First-principles data

C2H4N2O2 (P21/c), under 3 GPa pressure by r²SCAN+D3(BJ) => average electron effective mass 1.10 mₑ
Mn2B (dimanganese boride) (I4/mcm), under 2 GPa pressure by optB88-vdW => electronic density of states near the Fermi level (within about 0.2 eV) 0.817 states/eV per atom
C12H8N2Te4 (P-1) by mBEEF => electronic density of states near the Fermi level (within about 0.4 eV) 0.083 states/eV per atom
CrRu3 (Pmmn) by MACE-MPA-0 (machine-learned potential) => volume 13.5 Å³/atom
Y2SiSe (R-3m) by HSE => theoretical band gap 0.00 eV
AuCl3 (gold trichloride) (P21/c), (001) plane strained biaxially by +2.25%, remaining dimensions unchanged by rMS-RPBEl => median optical transition energy E_med 4.820 eV
Cu4InSn2Sb (Pmm2) by HSE => volume 18.6 Å³/atom
COTe (R3m), under 1 GPa pressure by HSE06+D3 => average electron effective mass 0.91 mₑ
C7H10O5 (P21), under 1 GPa pressure by mTASK => theoretical minimum direct band gap 6.266 eV
Na2InGaS4 (Amm2) by r²SCAN => average electron effective mass 0.26 mₑ
In3Ga4P6As (Cm), (100) biaxial strain, ε = -0.75% by r²SCAN => directional harmonic mean hole mass ⟨1/mh*⟩⁻¹ 0.202 mₑ, strain energy 1.328 meV atom⁻¹, mean biaxial stress (tension positive) -1.183 GPa
SrIrNi (Imma) by GGA-PBEsol (remark: without LO-TO splitting) => highest phonon wavenumber at q = 0 (without LO–TO splitting) 204 cm^-1
bcc elemental silver, under 7.5 GPa pressure by DFT-LDA => theoretical band gap 0.00 eV [measured: Ag (Fm-3m) at ambient pressure: band gap = 0 eV (a metal, no gap)]
Ti2PtCuAl2 (P-6m2), uniaxial strain ∥ [1-100]: -0.8% by r²SCAN => electronic density of states near the Fermi level (within about 0.2 eV) 0.819 states/eV per atom, strain energy 0.681 meV atom⁻¹, uniaxial stress σ (positive in tension) -1.622 GPa
Ba2SrUO6 (R-3) by MACE-MPA-0 (machine-learned potential) => E_form -3.24 eV/atom [measured: Ba2SrUO6 (perovskite type): formation enthalpy = -3257.3 kJ/mol (298.15 K, solution calorimetry)]
In3Ga3P5As (P3m1), uniaxially strained by +2% along [1-100], zero transverse strain by r²SCAN => strain energy 3.684 meV atom⁻¹, uniaxial stress σ (positive in tension) 2.575 GPa
GaBPAs (R3m), (0001) biaxial strain, ε = +1.2% by GLLB-SC => theoretical band gap 1.34 eV
CoPS (cobalt phosphosulfide) (Pmn21) by HSE => onset of the high-absorption region (α ≥ 10/μm) 2.368 eV, spectral reflectance at 589 nm 36.37 %, refractive index at 589 nm 4.025, k at 589 nm 0.231, refractive index at 193 nm 2.420, k at 193 nm 1.906
AgAuAl2O4 (P-6m2) by ωB97X => theoretical band gap 6.29 eV
Fe5Pt2 (C2/m) by GGA-PBEsol => net magnetic moment μ 2.00 μB per atom
ordered Mg0.4Hg0.2Zn0.4Se (R3m) by HSE => theoretical minimum direct band gap 1.502 eV
CaNiOS (Cmc21) by r²SCAN => electronic density of states near the Fermi level (within about 0.4 eV) 0.793 states/eV per atom
MgInSnPb (P4mm) by WC => electronic density of states near the Fermi level (within about 0.2 eV) 0.421 states/eV per atom
ScTaN2O (Fmmm) by r²SCAN => directional harmonic mean hole mass ⟨1/mh*⟩⁻¹ 0.394 mₑ
Pb3SnMgTe5 (R3m) by GGA-PBEsol => volume 31.5 Å³/atom
rock-salt zinc(II) oxide (Fm-3m), uniaxial strain ∥ [111]: -0.5% by GGA-PBEsol => average electron effective mass 0.19 mₑ [measured: unstrained ZnO (P63mc): electron mass = 0.24 m_e (298 K)]
CuAlOSe (P4/nmm) by r²SCAN+rVV10 => electronic density of states near the Fermi level (within about 0.2 eV) 0.201 states/eV per atom
La2Ta2C3 (C2/m) by PET-OMat-S (machine-learned potential) => E_form -0.35 eV/atom
SrSn3Ti4O12 (Amm2) by MACE-MPA-0+D3(BJ) (machine-learned potential) => volume 13.8 Å³/atom
YbI2 (ytterbium(II) iodide) (Pnnm) by r²SCAN => Debye temperature (elastic) 134.3 K
FePt2Ni (P4/mmm), +4.5% shear strain between [110] and [001] by DFT-LDA => electronic density of states near the Fermi level (within about 0.2 eV) 1.080 states/eV per atom, avg. Fermi velocity vF 2.861 10⁵ m/s, spin polarisation of the electronic states near the Fermi level -52.67 %, maximum spin magnetic moment on a single atom 2.929 Bohr magnetons, strain energy 11.11 meV atom⁻¹, shear stress 6.156 GPa
AsNiO3 (Pnma) by GGA-PBEsol (remark: not the ground state; doubtful) => E_form -0.96 eV/atom